First-principles data

SCAN predicts that ordered Cd0.25Hg0.75Se0.25Te0.75 (space group #8) (remark: doubtful: it includes the strain energy of another functional's geometry) has a formation enthalpy of -0.25 eV atom⁻¹. DFT-PBE gives a Si-on-P substitution (Si_P) in ordered InP0.5Sb0.5 (space group #160) (14.3% Si) a density of electronic states g(E) within roughly 0.4 eV on either side of the Fermi level of 0.148 states/eV per atom.